alpha-AlF3 (R-3c), Ir on Al's site; DD-RSH-CAM (remark: this charge state isn't settled); distance from the Ir atom to its nearest neighbour, F (charge +4): 1.78 Å; displacement of the Ir atom from the lattice site (charge +4): 0.00 Å; distance from the Ir atom to its nearest neighbour, F (charge +3): 1.78 Å; displacement of the Ir atom from the lattice site (charge +3): 0.00 Å; distance from the Ir atom to its nearest neighbour, F (charge +2): 1.80 Å; displacement of the Ir atom from the lattice site (charge +2): 0.00 Å